First-principles data

PET-OMat-S (machine-learned potential) predicts that Al3PAsSb in P3m1, trigonal ((11-20)-plane biaxial strain: +2.4%) has a mean lattice thermal conductivity at 300 K of 23.70 W/(m K), a lattice thermal conductivity across the c axis at 300 K of 27.61 W/(m K), a lattice thermal conductivity along the c axis at 300 K of 15.87 W/(m K) and a mean lattice thermal conductivity at 300 K with a single isotope of each element of 24.03 W/(m K).
DFT-PBEsol gives Ru2IrNi2Al5 intermetallic in P4mm, tetragonal (under uniaxial strain of -3% in the [100] direction) a volume of 12.5 Å³/atom.